First-principles data

crystal  symmetry  theory  result
CaZr2F10  C2/c  r²SCAN shifted to the HSE06 gap  refractive index in the long-wavelength limit 1.50; clamped-ion dielectric permittivity ε(∞) 2.25; index of refraction at 589 nm 1.51; Δn (long-wavelength limit) 0.020; Δn at 589 nm 0.021; Abbe number Vd 79
C13H9AuCl3N  P-1  r²SCAN+rVV10  hole mass mh at 18 degrees from [1−10] 10 m_e; hole mass mh at 18 degrees from [11−1] 22 m_e; hole eff. mass (18° from c) 33 m_e
Sr2CuAu4Ge3  P-4m2  DFT (r2SCAN)  abs(CQ) for Cu 16.6 MHz; highest zero-field quadrupole resonance frequency of the Cu nuclei 8.30 MHz
Rb2Pb(SeO4)2  R-3m  DFT (r2SCAN)  bulk modulus divided by modulus of rigidity 2.13; speed of longitudinal sound waves 3.64 km s⁻¹; shear wave velocity 1.96 km s⁻¹; vm 2.19 km s⁻¹; TD 257 K; κ_min 0.65 W/mK